Calculations on the (301) surface of VRh4Pt4 [I4/mmm] with r²SCAN yield a specific surface energy of 2.1 J m-2. Calculations on a (21-31)-oriented surface of Co1 Fe4 Th1 [P-6m2] with r²SCAN yield a specific surface energy of 2.1 J m-2. With r²SCAN, we obtain for a (20-25)-oriented surface of B9 Mg1 N1 [R-3m] a specific surface energy of 3.1 J m-2. Calculations on a (100)-oriented surface of C2 N1 Y6 [C2/m] with r²SCAN+rVV10 yield a specific surface energy of 1.1 J m-2. With r²SCAN+rVV10, we obtain for a (001)-oriented surface of B2 Ge1 V5 [I4/mcm] a specific surface energy of 3.0 J m-2. Calculations on the (100) surface of AgTe2 [Pa-3] with r²SCAN yield a specific surface energy of 0.2 J m-2. With r²SCAN+rVV10, we obtain for a (10-10)-oriented surface of wurtzite zinc telluride [P6₃mc] a specific surface energy of 0.4 J m-2. As measured, ZnTe (F-43m) has a surface energy of 0.56 J/m² ((110) face, fracture energy, fracture experiments). Calculations on a (321)-oriented surface of Al3 Co4 Fe1 [Im-3m] with r²SCAN yield a specific surface energy of 2.7 J m-2.